DFT results

With PET-OMAD-S (machine-learned potential), we obtain for NbPt (Pmma) a shear modulus (Hill average) of 99.60 GPa, a Young's modulus (Hill average) of 260.4 GPa, a Poisson's ratio (Hill average) of 0.307, a longitudinal speed of sound in a polycrystal of 4.883 km/s, a transverse speed of sound in a polycrystal of 2.574 km/s and an elastic Debye temperature of 340.7 K.

With HSE06, we obtain for Y2Sc2Se3S (Pm) ((001) biaxial strain, ε = -3%) a calculated band gap of 0.00 eV.

Calculations on L12 CrPt3 with MS2 yield a net magnetic moment of 0.68 μB per atom. Measurements on it find a saturation moment per atom of 0.545 μB (Cu3Au type, 0 K, ordered state).

With B1WC, we obtain for In2SbGaAlAs5 (Cm) a calculated band gap of 0.79 eV.

With PBEsol, we obtain for AlIn3O6 (R3) a calculated band gap of 1.74 eV.

Calculations on Ba4RhAsBrCl (P2/m) with PET-MAD-S 1.6 (machine-learned potential) yield a volume of 35.7 Å³ per atom.

Calculations on GaSb with r2SCAN yield a volume of 28.8 Å³ per atom.

Calculations on BaCuGaSn2 (I4mm) with PBEsol (remark: without LO-TO splitting) yield a highest zone-center phonon frequency of 200 cm⁻¹.

With HSE06, we obtain for Li2AgBiS4 (I-42m) a mean electron effective mass of 0.46 electron masses.

Calculations on Hf2BSe (P63/mmc) with PBEsol yield a formation energy of -1.10 eV per atom.

With HSE06, we obtain for HgPbSe2 (P-4m2) (+3% biaxial strain in the (110) plane) a calculated smallest direct gap of 1.260 eV, an energy relative to the unstrained cell of 4.150 meV/atom and a mean in-plane stress, positive in tension of 0.636 GPa.

With r2SCAN, we obtain for LiLaNI (R3m) a volume of 23.9 Å³ per atom.

Calculations on Al2CS (P-4m2) with LDA yield a lowest optical phonon at the zone centre (negative if imaginary) of 220.5 cm⁻¹.

Calculations on CsAuS3 (C2/c) with PET-OMat-S (machine-learned potential) yield a formation energy of -0.52 eV per atom.

With PBEsol, we obtain for Ga2C (P63/mmc) a resistivity from phonons at 300 K (in the basal plane) of 62.72 μΩ cm, a resistivity from phonons at 300 K (along c) of 19.15 μΩ cm, an electron-phonon coupling constant λ of 0.232 and an electrons' mean free path at 300 K of 13.93 nm.

With vdW-DF-cx, we obtain for TaSn2 (I4/mcm) a density of states within about 0.4 eV of the Fermi level of 0.571 states/eV per atom.

Calculations on TaFe3Ni2 (Fmm2) with PBEsol yield a lowest optical phonon at the zone centre (negative if imaginary) of 116.3 cm⁻¹.

Calculations on Sn2Si5Ge (Pm) with LDA (remark: doubtful: it includes the strain energy of another functional's geometry) yield an energy of mixing from SnGe3 and SnSi3 in the R3m structure of 10.24 meV/atom.

Calculations on Y3Ir2Pd (P4/mmm) with PBEsol yield a Drude plasma energy (mean over directions) of 5.076 eV, a Drude plasma energy (in the basal plane) of 4.658 eV, a Drude plasma energy (along c) of 5.823 eV, a resistivity times mean free path, ρλ (mean over directions) of 12.15 10⁻¹⁶ Ω m², a resistivity times mean free path, ρλ (in the basal plane) of 12.61 10⁻¹⁶ Ω m² and a resistivity times mean free path, ρλ (along c) of 11.34 10⁻¹⁶ Ω m².

With AM05, we obtain for AuPd3 (I4/mmm) a volume of 15.1 Å³ per atom.

Calculations on Na3TeO3F3 (R3) with SevenNet-l3i5 (machine-learned potential) yield a lowest optical phonon at the zone centre (negative if imaginary) of 123.7 cm⁻¹.

Calculations on RhAs (P63/mmc) (on the lattice of RhSb) with HSE06 yield a density of states within about 0.2 eV of the Fermi level of 0.538 states/eV per atom and a mean Fermi velocity of 7.061 10⁵ m/s.

With HSE06, we obtain for TlCdRhCl6 (P312) a formation energy of -1.06 eV per atom.

Calculations on Ta3Mo5 (P4/mmm) with r2SCAN yield a resistivity from phonons at 300 K (in the basal plane) of 4.803 μΩ cm, a resistivity from phonons at 300 K (along c) of 6.633 μΩ cm, an electron-phonon coupling constant λ of 0.225 and an electrons' mean free path at 300 K of 18.81 nm.

Calculations on BaO4 (C2/c) with MACE-MPA-0 (machine-learned potential) yield a volume of 15.1 Å³ per atom.

Calculations on ZnCd3Te4 (Amm2) with r2SCAN (remark: without LO-TO splitting) yield a highest zone-center phonon frequency of 160 cm⁻¹.

With DD-r2SCANH, we obtain for Cs5AuS2Se (P4/mmm) a calculated band gap of 3.63 eV.

Calculations on In5GaP5As (P3m1) (+2% biaxial strain in the (11-20) plane, other dimensions held) with LDA yield a calculated band gap of 0.00 eV.

With HSE06, we obtain for TaMo4 (R-3m) a formation energy of -0.11 eV per atom.

Calculations on SrMg2AsP (P-3m1) (2/2 superlattice) with r2SCAN yield a formation energy of -1.15 eV per atom.

With HSE06, we obtain for CsLi2Sb (Fm-3m) a mean electron effective mass of 0.37 electron masses.

With PBEsol, we obtain for HfTiRuZn (I4/mmm) a density of states within about 0.2 eV of the Fermi level of 0.397 states/eV per atom, a shear modulus (Hill average) of 73.38 GPa, a Young's modulus (Hill average) of 191.2 GPa, an elastic constant C11 of 283.0 GPa, an elastic constant C12 of 109.5 GPa and an elastic constant C13 of 124.2 GPa.